monoclinic KCu3S2 (100) surface (No. 12), 13.2 Å film by BLYP => ionization potential 3.0 eV
Hf2Zr3VN6 (C2) by PBEsol => theoretical energy gap 0.0 eV
NbW3S4Se4 (Pm), neutral S-on-W antisite (site 1 of 3), 24-atom cell by TPSS => electronic DOS in a window of about ±0.4 eV centered on the Fermi energy 0.384 states/eV per atom
tetragonal rutile VO2 (100) surface, 9.2 Å film by LDA => magnetic moment 0.3 μB per atom
tetragonal In2AlP2Sb (100) surface (No. 107), 7.4 Å film by r²SCAN => electronic DOS in a window of about ±0.2 eV centered on the Fermi energy 0.281 states/eV per atom
NbW2S3Se3 (Cm), sheet, 1 layer by LDA => electronic DOS in a window of about ±0.2 eV centered on the Fermi energy 0.396 states/eV per atom
tetragonal Cs2PdI6 (100) surface (No. 139), 8.9 Å film by HSE06@PBE => theoretical energy gap 1.7 eV
rhombohedral CdCrTe2 (No. 160) by PBE => electronic DOS in a window of about ±0.2 eV centered on the Fermi energy 0.494 states/eV per atom, average Fermi velocity 3.545 10⁵ m/s, spin polarization near the Fermi level 100 %, largest single-site spin moment (m_max) 4.315 μ_B
rhombohedral TlSbPBr (No. 160) by PET-OMat-S (machine-learned potential) => elastic modulus C44 14.54 GPa
tetragonal LiAlO2 (No. 123) by GW (G₀W₀@PBE) => theoretical energy gap 6.6 eV
Mg2ClBr3 (P2/m), sheet, 2 layers by HSE06@PBE => theoretical energy gap 6.0 eV
GaTe (R3m), sheet, 3 layers by HSE06@PBE (remark: doubtful) => electron affinity 3.9 eV
trigonal Nb2W2S5Se3 (No. 156) by PBE+D3(BJ) => bulk modulus 59 GPa
tetragonal LaNi2Ge2 (100) surface (No. 139), 8.3 Å film by LDA (remark: doubtful) => electronic DOS in a window of about ±0.2 eV centered on the Fermi energy 0.673 states/eV per atom
rhombohedral InGaSeTe (No. 160), nanosheet, 2 layers by PBE+D3(BJ) => energy of cleavage 0.3 J m-2
orthorhombic GeSiO4 (010) surface (No. 65), 9.2 Å film by LDA (remark: doubtful: it includes the strain energy of another functional's geometry) => E_surf 1.6 J m-2
SnGe3S2Se2 (Pm) by r²SCAN+rVV10 => theoretical min. direct gap 1.447 eV
orthorhombic AuAl (No. 62) by MACE-MPA-0 (machine-learned potential) => V/N 18 Å³ per atom
4H-SiC (P63mc), (10-10) surface, 10.7 Å film, hydrogen-capped by PBEsol => electron affinity 2.5 eV
Pt4Se5STe2, sheet by LDA (remark: doubtful) => work function 4.8 eV
trigonal Cd2HgSeTe2 (No. 156) by Stillinger-Weber (force field) => bulk modulus 46 GPa
WMo3Te8 (Pm), Sb substituting for Te (site 1 of 8), 12.5% Sb by PBE+D3(BJ) => electronic DOS in a window of about ±0.4 eV centered on the Fermi energy 0.341 states/eV per atom
cubic perovskite SrCrO3 (Pm-3m) by PBE (remark: doubtful) => electronic DOS in a window of about ±0.4 eV centered on the Fermi energy 0.554 states/eV per atom
cubic Li3NbS4 (No. 215), silver replacing lithium, 1 in 12 by optB88-vdW => energy of substitution 2.0 eV
rhombohedral Si2GeSn (No. 160), neutral germanium self-interstitial, 52-atom cell by WC => theoretical ε(lowest unoccupied) − ε(highest occupied) 0.000 eV
orthorhombic Ni3Fe (100) surface (No. 59), 6.0 Å film by PBEsol => work function 5.1 eV
AlBN2, C substituting for N (next to 2 B) in a sheet, 1 in 16 by PBE => lattice parameter along the a axis 2.789 Å, b-axis length 5.020 Å, distance between the outermost atomic planes 0.000 Å, mean distance between the dopant and its 2 nearest neighbours 1.643 Å, relative variation of the area per atom 1.007 %
Mo3ReTe8 (Pmm2) by r²SCAN+rVV10 => lattice parameter along the a axis 3.498 Å, b-axis length 14.27 Å, c 6.154 Å
Co3Ge2SeS (R3m) by WC (remark: doubtful: the cell and its end members may not have kept one structure) => ΔH_mix relative to Co3Ge2Se2 (R-3m) and Co3Ge2S2 (R-3m) -2.928 meV/atom
monoclinic Sn2Si2Ge3C (No. 8) by PBE => mean interatomic distance between germanium and its 4 nearest neighbouring atoms 2.469 Å, mean interatomic distance between carbon and its 4 nearest neighbouring atoms 2.177 Å
chalcopyrite CuInTe2 by LDA => ΔE_f -0.1 eV per atom; vs observed: formation enthalpy = -107.1 kJ/mol
monoclinic In4NPAs2 (010) surface (No. 8), 6.2 Å film by PBE => electron affinity 4.4 eV